DFT results

DFT-HSE06 gives a Pd substitutional on Zr in monoclinic zirconium(IV) oxide (charge -3, spin 1/2, about C1 symmetry, nucleus: Zr with 7 O at 2.06 to 2.32 Å, 2.93 Å from the atom with the most spin) (remark: not checked against measurements) a quadrupole interaction constant eQV_zz/h for zirconium-91 of 19.0 MHz and an asymmetry of the EFG tensor of 0.49.

DD-PBE0 on HSE06 geometries predicts that a defect pair of a C substitutional on O and an Y substitutional on Hf in hafnium zirconate (Pc) (polar orthorhombic phase, Hf and Zr in alternate (001) planes, charge 0, spin 1/2, on the O site with 2 Hf and 2 Zr at a mean 2.19 Å, about C1 symmetry, nucleus: Zr with 7 O at 1.99 to 2.28 Å, 4.54 Å from the atom with the most spin) (remark: this charge is never the stable one; the sign means little, as η is near 1) has a quadrupole interaction constant eQV_zz/h for zirconium-91 of -30.3 MHz.

PBEsol on HSE06 geometries gives a defect pair of a H interstitial defect and a H interstitial defect in zircon-type ZrSiO4 (charge -1, spin 1/2, about C1 symmetry, nucleus: Zr with 8 O at 2.15 to 2.30 Å and 2 H at 2.29 to 2.46 Å, 3.63 Å from the atom with the most spin) (remark: not checked against measurements; this charge is never the stable one) a quadrupole interaction constant eQV_zz/h for zirconium-91 of 25.6 MHz.

PBEsol on HSE06 geometries predicts that a defect pair of a Si substitutional on Al and a Zr substitutional on Al in wurtzite aluminium nitride (P63mc) (charge 0, spin 1, about C1 symmetry, nucleus: Zr with 5 N at 2.12 to 2.67 Å, part of the defect and with the most spin) (remark: not checked against measurements) has a quadrupole interaction constant eQV_zz/h for zirconium-91 of 15.0 MHz.

DFT-HSE06 gives a defect pair of a Zr substitutional on Hf and a N interstitial defect in monoclinic hafnium(IV) oxide (P21/c) (charge +2, spin 1/2, about C1 symmetry, nucleus: Zr with 7 O at 2.07 to 2.29 Å and 1 N at 2.40 Å, part of the defect, 2.4 Å from the atom with the most spin) a quadrupole interaction constant eQV_zz/h for zirconium-91 of -18.2 MHz, an asymmetry of the EFG tensor of 0.22, a site spin magnetisation (Voronoi-cell integration) of -0.008 electrons, a PAW-sphere s spin population of the atom of -0.001 electrons, a local p-channel spin population (PAW-sphere projection) of -0.001 electrons and an integrated d spin density inside the atomic PAW sphere of -0.005 electrons.

DD-PBE0 on HSE06 geometries predicts that a defect pair of a La substitutional on Al and a Zr substitutional on Al in α-aluminum(III) oxide (R-3c) (charge 0, spin 1/2, about C3 symmetry, nucleus: Zr with 6 O at 2.08 to 2.13 Å, part of the defect and with the most spin) (remark: not checked against measurements) has a quadrupole interaction constant eQV_zz/h for zirconium-91 of 7.27 MHz.

DD-PBE0 on HSE06 geometries predicts that a defect pair of a Zr substitutional on Y and the Y vacancy in cubic yttrium sesquioxide (charge -1, spin 1/2, on the Y site with 6 O at a mean 2.28 Å and the Y site with 6 O at a mean 2.28 Å, about C1 symmetry, nucleus: Zr with 6 O at 1.98 to 2.28 Å, part of the defect, 5.71 Å from the atom with the most spin) (remark: this charge is never the stable one) has a quadrupole interaction constant eQV_zz/h for zirconium-91 of -34.5 MHz and a site spin magnetisation (Voronoi-cell integration) of 0.000 electrons.